Calculated properties

| formula | space group | system | functional | remark | result |
|---|---|---|---|---|---|
| Pb6S5 | C2/m | - | DFT-r2SCAN | - | DOS within ~0.4 eV of EF 0.150 states/eV per atom |
| MgSiZn | F-43m | constrained to the MgZnGa lattice | AM05 | without LO-TO splitting | ω_max(Γ) 227 cm-1 |
| Sr2Zn2Al | Immm | - | DFT-r2SCAN | - | DOS within ~0.2 eV of EF 0.549 states/eV per atom |
| CdGe2P4Pb | I-4 | - | DFT-r2SCAN | - | theoretical density 5.089 g/cc; average nearest-neighbour interatomic distance 2.431 Å; cell length a 6.229 Å; c-axis lattice parameter 9.902 Å; average distance between Cd and its 4 nearest neighbours 2.662 Å; average distance between Pb and its 4 nearest neighbours 2.846 Å |
| CGe2Sn | R3m | pressure: 4 GPa | DFT-HSE06 | - | mean atomic volume 19 Å3/atom |
| HfSe10V4 | P-3m1 | - | DFT-r2SCAN | - | magnetization M 0.3 μB/atom |
| antiperovskite OSnSr3 | - | uniaxial strain ε = +0.8% along [001] | PBEsol+D3 | - | wavenumber of the lowest-lying optical phonon at the Brillouin zone centre (negative if imaginary) 86.86 cm-1 |
| BInN2 | P-4m2 | - | DFT-PBEsol | - | bulk elastic modulus 219 GPa |
| cubic Ca2Sn | Fm-3m | - | optB86b-vdW | - | wavenumber of the lowest-lying optical phonon at the Brillouin zone centre (negative if imaginary) 147.1 cm-1 |
| AlGaTe3 | R32 | - | PET-OMAD-S (machine-learned potential) | without LO-TO splitting | ω_max(Γ) 258 cm-1 |
| CdPtV6 | Pm-3 | constrained to the V6PtIn lattice | DFT-r2SCAN | doubtful | total EPC strength λ 0.944; electronic MFP λe (T = 300 K) 1.081 nm |
| chalcopyrite BeN2Si | - | +1% biaxial strain parallel to (110) | DFT-r2SCAN | - | strain energy per atom 2.820 meV/atom; average in-plane normal stress (+ tensile, − compressive) 5.710 GPa |